Simulation summary

crystal & symmetry & system & theory & energy of the spin-disordered state relative to the magnetically ordered state [meV per spin] & proportion of spin magnitude preserved under magnetic disorder [%] & P(spin-disordered) − P(spin-ordered) [GPa] \\
\hline
InCu$_{6}$O$_{8}$ & Fm-3m & transition: Curie & r2SCAN & 16 & 101 & 0.1 \\